Calculated properties

Within r²SCAN+rVV10, Ca2Zr2BiSb [P4mm] is found to have a shear modulus G of 37.4 GPa, an elastic modulus (E) of 93.8 GPa, a Poisson ratio (ν) of 0.25, a crystal density of 6.08 g cm⁻³, a K of 63.3 GPa and an AU of 0.45.